Computed values

Within rVV10, gold(I) cyanide (AuCN) (space group R3m, #160) is found to have an elastic constant C44 of -1.60 GPa.
Within MACE-MPA-0 (machine-learned potential), LaZnSi (space group P-6m2) is found to have an elastic constant C44 of 46.08 GPa, a Poisson's ratio (Hill average) of 0.202, a longitudinal speed of sound in a polycrystal of 4.784 km/s, a transverse speed of sound in a polycrystal of 2.925 km/s and an elastic Debye temperature of 340.3 K.
AlPt2CaSi (space group P4/nmm, #129) was studied in PET-MAD-S 1.6 (machine-learned potential), where its elastic constant C44 equals 45.91 GPa, its Poisson's ratio (Hill average) equals 0.385, its longitudinal speed of sound in a polycrystal equals 4.031 km/s, its transverse speed of sound in a polycrystal equals 1.742 km/s and its elastic Debye temperature equals 223.5 K.
Within PET-OMAD-S (machine-learned potential), VLiSe2 (space group R3m, #160) is found to have an elastic constant C44 of 37.32 GPa, a Poisson's ratio (Hill average) of 0.228, a longitudinal speed of sound in a polycrystal of 4.868 km/s, a transverse speed of sound in a polycrystal of 2.891 km/s and an elastic Debye temperature of 375.0 K.
Within SevenNet-l3i5 (machine-learned potential), Ag3TiZr2 (space group P4/mmm, #123) is found to have an elastic constant C44 of 57.73 GPa, a Poisson's ratio (Hill average) of 0.358, a longitudinal speed of sound in a polycrystal of 4.413 km/s, a transverse speed of sound in a polycrystal of 2.072 km/s and an elastic Debye temperature of 259.9 K.
Within EAM (force field), AlTaTi2 (space group P4/mmm, #123) (remark: doubtful: it relaxed to a cell whose proportions differ from the given one's by over 8%) is found to have an elastic constant C44 of 62.91 GPa and a Poisson's ratio (Hill average) of 0.355.
Within SevenNet-0 (machine-learned potential), BaTl2Se2O8 (space group R-3m) is found to have an elastic constant C44 of 4.65 GPa, a Poisson's ratio (Hill average) of 0.400, a longitudinal speed of sound in a polycrystal of 1.664 km/s, a transverse speed of sound in a polycrystal of 0.678 km/s and an elastic Debye temperature of 86.45 K.
Within PET-OMat-S (machine-learned potential), NaTl2TaSe4 (space group I-42m) is found to have an elastic constant C44 of 0.90 GPa, a Poisson's ratio (Hill average) of 0.405, a longitudinal speed of sound in a polycrystal of 2.009 km/s, a transverse speed of sound in a polycrystal of 0.804 km/s and an elastic Debye temperature of 86.64 K.
Within PET-OMat-S (machine-learned potential), Ba2Ni2Pd2Sb3 (space group I-4m2) is found to have an elastic constant C44 of 23.22 GPa, a Poisson's ratio (Hill average) of 0.331, a longitudinal speed of sound in a polycrystal of 3.677 km/s, a transverse speed of sound in a polycrystal of 1.849 km/s and an elastic Debye temperature of 211.6 K.
HfSiSe (space group P4/nmm) was studied in DFT (PBEsol), where its elastic constant C44 equals 98.71 GPa, its Poisson's ratio (Hill average) equals 0.222, its longitudinal speed of sound in a polycrystal equals 5.203 km/s, its transverse speed of sound in a polycrystal equals 3.110 km/s and its elastic Debye temperature equals 393.6 K.
Ir3TaO8 (space group R-3, #148) was studied in MACE-MPA-0 (machine-learned potential), where its elastic constant C44 equals 116.0 GPa, its Poisson's ratio (Hill average) equals 0.355, its longitudinal speed of sound in a polycrystal equals 5.694 km/s, its transverse speed of sound in a polycrystal equals 2.697 km/s and its elastic Debye temperature equals 413.8 K.
RhCo3Ni2Ga6 (space group I4/mmm) was studied in r2SCAN meta-GGA (remark: doubtful), where its elastic constant C44 equals 102.8 GPa, its Poisson's ratio (Hill average) equals 0.316, its longitudinal speed of sound in a polycrystal equals 5.462 km/s, its transverse speed of sound in a polycrystal equals 2.834 km/s and its elastic Debye temperature equals 409.9 K.